DFT results

According to ωB97M-V//r²SCAN+rVV10, the reaction O-H* + Ru(tmm)(CO)3 → O-Ru(CO)3(tmm·H)* (Ru(tmm)(CO)3 = tricarbonyl(trimethylenemethane)ruthenium) at a full inhibitor layer of (dimethylamino)trimethylsilane (bound by SiMe3(NMe2) + H* → SiC3H9* + C2H7N; 2.8 per nm²) on amorphous SiO₂ with 4.1 OH/nm² (lateral cell area: 1.45 nm²) (remark: not checked against measurements; an unconfirmed saddle; one patch of a glass that a learned potential made; the slab has a lower form) has a transition-state energy (relative to the separated reactants) of 2.22 eV, an activation barrier (from the adsorbed state) of 2.81 eV and a shift of the transition-state energy by the inhibitor (inhibited less uninhibited surface, each at its best site) of 2.09 eV.